| Crystal | Space group | System | Theory | Remark | Work function [eV] |
|---|---|---|---|---|---|
| Au2AgZn | R-3m | (11-20) surface, 7.2 Å film | HSE06 hybrid DFT | - | 4.44 |
| WIr | - | (110) surface slab, slab thickness ca. 8 Å, Miller indices {100} in the underlying cubic lattice, Ni substitution at the outermost Ir positions | r2SCAN meta-GGA | - | 4.28 |
| Bi3Te4 | R-3m | sheet, 2 layers | v2-sregTM | - | 4.38 |
| Li4IrO5 | I4/m | (0 0 1) face, 7.8-Å-thick slab | DFT (PBEsol) | - | 4.68 |
| Ir3RhAl4 | I4/mmm | (1 0 0) face, 4.2-Å-thick slab | DFT (PBEsol) | - | 5.02 |
| Zr4CoPd | P4/mcc | (1 0 1) face, 8.2-Å-thick slab | HSE06 hybrid DFT | - | 3.45 |
| Y3NiSn5 | P-62m | (10-10) face, 19.9-Å-thick slab | r2SCAN meta-GGA | - | 3.32 |
| HfGe | Fm-3m | (0 0 1) face, 16.1-Å-thick slab | HSE06 hybrid DFT | - | 4.43 |
| V4MoIr5 | P4/mmm | (1 1 0) face, 5.8-Å-thick slab | r²SCAN+SOC | - | 4.85 |
| Ba5Ca | P-62m | (10-10) face, 12.8-Å-thick slab | r²SCAN+SOC | doubtful: the cells may differ in a second way, such as a distortion that only some of them made, so their differences needn't come from the stated change | 2.29 |
| WRh3 | Pm-3m | (1 1 1) face, 11.0-Å-thick slab | vdW-DF3-opt2 | - | 5.44 |
| RhNi3Se8 | P-3m1 | isolated sheet, 1 layer thick | r²SCAN+D3(BJ) | - | 5.52 |
| YFe4Ge2 | P42/mnm | (1 0 0) face, 3.6-Å-thick slab | DFT (PBEsol) | - | 4.42 |
| ScRuIn | I4mm | (1 1 0) face, 4.7-Å-thick slab | r2SCAN meta-GGA | - | 4.11 |
| Ta3NbMo2 | P4/mmm | (110) surface, 9.1 Å film | r²SCAN+SOC | - | 4.66 |
| SrPd2Al | R-3m | (11-20) surface, 8.7 Å film | r²SCAN+rVV10 | - | 3.63 |
| IrCo4Ni3 | P3m1 | (11-20) face, 5.1-Å-thick slab | HSE06 hybrid DFT | - | 4.46 |
| SrGa5 | P6/mmm | (11-20) face, 6.8-Å-thick slab | r2SCAN meta-GGA | - | 3.55 |
| LaPdZnGe2 | I-4m2 | (1 0 0) face, 6.3-Å-thick slab | r²SCAN+SOC | doubtful: the cell's symmetry or starting geometry may have kept it from a lower structure | 4.05 |
| PdCu2 | I4/mmm | (0 0 1) face, 8.9-Å-thick slab | HSE06 hybrid DFT | - | 4.30 |
| SrAuAg2 | R3m | (11-20) face, 9.3-Å-thick slab | HSE06 hybrid DFT | - | 3.57 |
| TiFe2Ga | Fm-3m | (110) surface, 8.1 Å film | PBEsol+SOC | - | 4.51 |
| PtPdZn4 | - | (100) film, about 8 Å thick (on the ordered crystal's own axes), with Cd for the outermost Zn | r2SCAN meta-GGA | - | 3.70 |
| Hf5Fe4Cu | P4/mmm | (1 0 1) face, 9.1-Å-thick slab | r2SCAN meta-GGA | - | 3.88 |